DFT results

r2SCAN run on Ba2In5Ga3 intermetallic [C222, no. 21], Cd_In (site 2 of 4), 1 out of 15 finished: electronic density of states near the Fermi level (within about 0.4 eV) = 0.277 states/eV per atom
PBEsol run on In3GaSe3S, neutral Se vacancy (site 3 of 3) in a sheet, 32-atom cell (remark: doubtful) finished: ionization potential (IP) = 5.63 eV
HSE06 run on MoBiF6 [R-3], Pb substituting for Bi, 1 in 4 finished: computed maximum gap around the Fermi energy = 2.588 eV, computed electronic gap between occupied and empty levels = 0.000 eV, total magnetic moment per cell = 11 μ_B, maximum local spin moment = 2.621 μ_B
optPBE-vdW run on cadmium mercury selenide (CdHg2Se3) [Cc, no. 9] finished: bulk modulus B_0 = 42 GPa
PBEsol run on Sr5Ca2 intermetallic [C2/c, no. 15], (001) slab, 10.6 Å thick film finished: γ_surf = 0.50 J/m2
optB88-vdW run on MnAu2Sn6 intermetallic [Immm, no. 71], (001) slab, 7.1 Å thick film finished: electronic density of states near the Fermi level (within about 0.2 eV) = 0.687 states/eV per atom, degree of spin polarisation around E_F = -27.15 %, maximum local spin moment = 2.678 μ_B
r2SCAN run on RhGa3 intermetallic [P4_2/mnm, no. 136], (100) slab, 12.9 Å thick film finished: γ_surf = 1.44 J/m2
PBEsol run on ZrTaSi, (001) film, about 7 Å thick (on the ordered crystal's own axes), with Ti for the outermost Zr finished: work function = 3.92 eV
mBEEF run on NaZnAsO4 [I-4, no. 82] (remark: doubtful: it includes the strain energy of another functional's geometry) finished: ΔH_f = -1.75 eV per atom
LDA run on MgYSn2 intermetallic [I4/mmm, no. 139], (100) slab, 9.0 Å thick film finished: work function = 3.26 eV
DD-r2SCANH run on SrCaSSe [R3m, no. 160], neutral V_Sr, 28-site supercell finished: computed maximum gap around the Fermi energy = 3.066 eV, computed electronic gap between occupied and empty levels = 0.676 eV, total magnetic moment per cell = 1.999 μ_B, maximum local spin moment = 0.328 μ_B
r2SCAN run on Ca4SiGeO8 [Cmmm] finished: ΔH_f = -2.97 eV per atom
HSE06+D3(BJ) run on Ta4MoSSe9 [R3m], neutral S-on-Se antisite (site 2 of 9), 45-atom cell, from the pure elements (remark: doubtful: it includes the strain energy of another functional's geometry) finished: defect formation enthalpy ΔH_f = -0.47 eV
r2SCAN run on barium gold silicide (Ba2AuSi) [R3m, no. 160] finished: ΔH_f = -0.59 eV per atom
TPSS run on Ba4SrCaO6 [C2/m] (remark: doubtful: it includes the strain energy of another functional's geometry) finished: ΔH_f = -2.65 eV per atom
rVV10 run on Ge3Bi2Te6 [P1, no. 1], Al_Ge (site 3 of 3), 1 out of 9 finished: a-axis lattice constant = 4.331 Å, lattice parameter b = 4.331 Å, lattice constant c = 21.94 Å, average distance from the dopant site to its 3 nearest neighbors = 2.852 Å, ΔV_atom/V_atom = -0.719 %